According to r2SCAN, Fe<sub>2</sub>B<sub>7</sub> (Pbam, No. 55) has a volume per atom of 7.2 Å³ per atom.